antiparallel bilayer of MoGe2N4 with its upper layer shifted 1/6 of the cell's long diagonal from AbBcBbA AcCbCcA stacking, sites lettered from the bottom, anions in capitals, AbBcBbA BaAcAaB is at 1/3; r2SCAN+rVV10 (remark: not checked against measurements); energy above the AbBcBbA BaAcAaB stacking 67.33 meV per unit cell; interlayer separation measured between the facing planes of atoms 3.104 Å
bilayer of WSiGeN4 (N-Si-N-W-N-Ge-N from the bottom) with its upper layer shifted 5/12 of the cell's long diagonal from AbBcBbA AcCbCcA stacking, sites lettered from the bottom, anions in capitals, AbBcBbA BaAcAaB is at 1/3; r2SCAN+rVV10 (remark: not checked against measurements); energy above the AbBcBbA BaAcAaB stacking 16.15 meV per unit cell; interlayer separation measured between the facing planes of atoms 2.907 Å; change in electrostatic potential from the bottom vacuum to the top vacuum -1047.2 mV
an antiparallel bilayer of WGe2N4 in AbBcBbA CbBaBbC stacking, sites lettered from the bottom, anions in capitals; LDA (remark: not checked against measurements); energy above the AbBcBbA BaAcAaB stacking 48.00 meV per unit cell; interlayer separation measured between the facing planes of atoms 3.023 Å; interlayer shear phonon frequency with the layers treated as rigid 7.0 cm^-1; LB mode frequency (rigid-layer approximation) 18.4 cm^-1
bilayer of MoSiGeN4 (N-Si-N-Mo-N-Ge-N from the bottom) on WSi2N4 with its upper layer shifted 5/6 of the cell's long diagonal from AbBcBbA AcCbCcA stacking, sites lettered from the bottom, anions in capitals, strained to a common lattice, AbBcBbA BaAcAaB is at 1/3; r2SCAN+rVV10 (remark: not checked against measurements); energy above the AbBcBbA BaAcAaB stacking 65.23 meV per unit cell; interlayer separation measured between the facing planes of atoms 3.294 Å; change in electrostatic potential from the bottom vacuum to the top vacuum -578.4 mV
a bilayer of MoSiGeN4 (N-Si-N-Mo-N-Ge-N from the bottom) on MoSi2N4 midway between AbBcBbA BaAcAaB and AbBcBbA CbBaBbC stacking, sites lettered from the bottom, anions in capitals, strained to a common lattice; r2SCAN+rVV10 (remark: not checked against measurements); energy above the AbBcBbA BaAcAaB stacking 36.47 meV per unit cell; interlayer separation measured between the facing planes of atoms 3.083 Å; change in electrostatic potential from the bottom vacuum to the top vacuum -581.5 mV